DFT results

## ordered KTa₀.₅Nb₀.₅O₃ (#123)
DFT (r2SCAN) results
wavenumber of the lowest-lying optical phonon at the Brillouin zone centre (negative if imaginary): -189.1 cm^-1